[HSE06 on r²SCAN geometries] amorphous phase of In-Ga-Zn-O with 1:3:2 cation stoichiometry, In atom (bonded to 6 O; 3.54 Å from the defect) at an O vacancy holding one H (charge +1; as H on metal; the missing O was bonded to 1 In and 2 Ga; nearest metals Ga at 1.9 Å, Ga at 1.9 Å, In at 2.7 Å, Zn at 3.4 Å and In at 3.5 Å) (remark: such values missed their lab check, which had only other elements; a learned potential made the glass): quadrupole coupling constant C_Q of ¹¹⁵In = 99 MHz